Simulation summary

clean RuAl(110), C atom (bonded to 3 H and C) of intact adsorbed EtCOOH, at a coverage of 1.00/nm²; r2SCAN ΔSCF on r2SCAN+rVV10 geometries (remark: its lab check passed, but had no case like this); C 1s BE (vs. EF, one-point calibration to experiment): 284.63 eV
(111) facet of In2O3 in the bixbyite structure, hydroxylated to 3.4 bridging OH per nm², C atom (in CH3O3S; bonded to 3 H and S) of the adsorbed product of the step OH* + MeSO3H → O3SMe* + H2O, at a coverage of 0.56/nm²; r2SCAN ΔSCF on r2SCAN+rVV10 geometries (remark: its lab check passed, but had no case like this; the product may have lower forms); C 1s binding energy (referenced to the vacuum level of the adsorbate-free surface, calibrated to one measured line): 290.85 eV